Within MGGAC, InAlPAs (space group P3m1) (uniaxial [1-100] strain of -3%) is found to have a m_e* of 0.41 m_0.
Within DFT (LDA), CuNb (space group Pm-3m) is found to have an E_f of 0.2 eV atom⁻¹.
Mo6SnPb (space group Pm-3) was studied in PET-OMAD-S (machine-learned potential), where its bulk elastic modulus equals 220 GPa.
Within HSEsol, Mg6SnAl (space group P4/mmm) (at the lattice parameters of Mg6GaAl) is found to have a density of states within about 0.2 eV of the Fermi energy of 0.338 states/eV per atom.
Ta2CoAl3 (space group P63/mmc) was studied in MACE-MPA-0 (machine-learned potential) (remark: without LO-TO splitting), where its ω_max(Γ) equals 466 1/cm.
AgCoNi2 (space group Imm2) was studied in DFT (PBEsol), where its magnetization M equals 0.7 μ_B/atom.
Cd2Al3GaS8 (space group C2) was studied in DFT (r2SCAN) (remark: doubtful), where its m_h* (harmonic average over directions) equals 0.936 m_0.
AsRhF6 (space group R-3) was studied in PBEsol+DMFT, where its maximum PM-phase persistent d-shell moment equals 0.046 μB and its maximum short-time (τ = 0) d-shell moment equals 0.795 μB.
Within DFT (PBEsol), RuAl2 (space group I4/mmm) (uniaxial [001] strain of +0.5%) is found to have a strain energy of 0.220 meV atom⁻¹ and a uniaxial stress (tension positive) of 1.091 GPa.
RhCu7 (space group P-6m2) was studied in DFT (r2SCAN), where its E_f equals 0.2 eV atom⁻¹.
BeZnSe2 (space group Cm) (uniaxial [010] strain of +0.8%) was studied in DFT (PBEsol), where its m_e* equals 0.17 m_0.
Hf6NO (space group R-3) was studied in PET-OMat-S (machine-learned potential) (remark: without LO-TO splitting), where its ω_max(Γ) equals 518 1/cm.
TaMoCo (space group I4mm) was studied in DFT (r2SCAN) (remark: doubtful; without LO-TO splitting), where its ω_max(Γ) equals 242 1/cm.
Within r2SCAN+D3(BJ), W2SnS5Te (space group Cm) is found to have a m_h* (harmonic average over directions) of 0.526 m_0.
Within r2SCAN+D3(BJ), C30H12O4 (space group P-1) (at 6 GPa) is found to have a m_e* of 1.89 m_0.
Ca3SnF2 (space group Cmcm) (at 1 GPa) was studied in DFT (PBEsol), where its volume equals 22 Å3/atom.
Within PET-OMat-S (machine-learned potential), Nb3Cu (space group P4/nmm) is found to have a bulk elastic modulus of 161 GPa.
Ti5W4 (space group P-3m1) was studied in DFT (r2SCAN), where its density of states within about 0.2 eV of the Fermi energy equals 1.321 states/eV per atom.
C26H26S2 (space group P-1) was studied in SCC-DFTB+LJ (tight binding), where its calculated VBM–CBM gap equals 2.8 eV.
In3Ag2Co2Sb3 (space group P3m1) (at 2 GPa) was studied in vdW-DF2, where its calculated VBM–CBM gap equals 0.0 eV.
Within SCAN0, GdSbSO2 (space group Cm) is found to have a largest on-site spin moment of 6.872 μB.
C7H4BrNS (space group P21) was studied in HSE06+D3, where its average distance from the S site to its 2 nearest neighbors equals 1.639 Å.
Within r2SCAN+D3(BJ), Zr2S3Se (space group Fmm2) (at 8 GPa) is found to have a volume of 17 Å3/atom.
Within DFT (r2SCAN), Cs2SCl4Br2 (space group I4/mmm) is found to have an E_f of -1.2 eV atom⁻¹.